Calculated properties

r2SCAN meta-GGA run on CrMn3Ni12 (space group P4/mmm) finished: resistivity–mean free path product along the worst axis = 13.9 ×10⁻¹⁶ Ω m², current spin polarization = 35 %
r2SCAN meta-GGA run on tetragonal BiMgPd5 (space group P4/mmm, No. 123) finished: reflectance at a wavelength of 450 nm = 59 %, reflectance at a wavelength of 550 nm = 60 %, reflectance at a wavelength of 633 nm = 63 %, reflectance at a wavelength of 650 nm = 63 %
r2SCAN + spin-orbit coupling run on triclinic C16H14N4O2 (space group P-1, No. 2) finished: VB spin splitting = 0.00 meV, valence-band spin-splitting strength α_v = 0.00 eV Å, SOC-induced conduction-band spin splitting = 0.00 meV, linear spin-splitting coefficient of the conduction band = 0.00 eV Å
r2SCAN+U shifted to the HSE06 gap run on trigonal FeMoO6Pa (space group P-31c, No. 163) finished: calculated optical absorption onset relative to E_g = 0.38 eV, direct optical absorption onset E_onset at 10 μm⁻¹ = 1.70 eV, absorption coefficient at 589 nm from direct transitions = 16 per μm, photovoltaic efficiency limit of a 0.5 μm film from direct optical transitions = 21.6 %
r2SCAN+rVV10 run on C14H14Cl2N2O4 (space group P-1) finished: ΔE_f = -0.31 eV per atom
r2SCAN+rVV10 run on monoclinic Br4F6Ta (space group P2_1/c, No. 14) finished: hull distance = 0.0 meV per atom, atomization energy per atom = 3.82 eV per atom, volumetric mass density = 4.68 g/cc, ΔE_f with SOC = -2.044 eV per atom
r2SCAN meta-GGA run on monoclinic Ca2Li3S6Ta (space group C2/m, No. 12) finished: energy separation ΔE to the next valence band = 0.01 eV
r2SCAN meta-GGA run on monoclinic NO2SrTa (space group Cc, No. 9) finished: Pugh's ductility index (B/G) = 1.55, longitudinal elastic wave velocity (v_l) = 6.18 km s⁻¹, transverse elastic wave velocity v_t = 3.64 km s⁻¹, v_m = 4.04 km s⁻¹, T_D = 509 K, amorphous limit of the lattice thermal conductivity = 1.3 W m-1 K-1
r2SCAN meta-GGA run on tetragonal Ba2O9Ta5 (space group P4/mmm, No. 123) finished: bare Drude plasma energy = 3.19 eV, lowest principal unscreened plasma frequency = 1.06 eV, energy of the lowest-lying plasmon = 1.00 eV, onset of interband transitions = 0.89 eV, width Δ(ħω) of the transparency band above the plasmon = 0.00 eV, solar absorptance of an opaque sample = 63 %
r2SCAN+rVV10 run on hexagonal Bi2PdY6 (space group P-62m, No. 189) finished: electronic density of states N(E_F) with SO coupling = 0.59 per eV per atom
r2SCAN meta-GGA run on tetragonal EuOsP2Ru (space group I-4m2, No. 119), 151Eu Mössbauer spectrum finished: δ(Eu) relative to EuF3 = -10.0 mm/s, quadrupole coupling eQV_zz at the Eu site = -11.31 mm/s, electric field gradient V_zz at Eu = -9.00 ×10²¹ V/m², asymmetry parameter of the electric field gradient at Eu = 0.00
r2SCAN meta-GGA run on orthorhombic AmFrNb2O7 (space group Pmc2_1, No. 26) finished: magnetic moment = 0.55 μB per atom
r2SCAN + spin-orbit coupling run on monoclinic Ba2GeS2Se2 (space group P2_1/m, No. 11) finished: r2SCAN gap with SOC = 2.26 eV
r2SCAN meta-GGA run on Ba2Zn2GeSi (space group P4mm) finished: incompressibility = 34 GPa
r2SCAN meta-GGA run on monoclinic GeN2Zn (space group P2_1/c, No. 14) finished: incompressibility = 169 GPa
r2SCAN meta-GGA run on monoclinic Ba3Ge2Zn2 (space group C2/m, No. 12) finished: reflectance trough wavelength = 440 nm, dip reflectivity R_dip = 39 %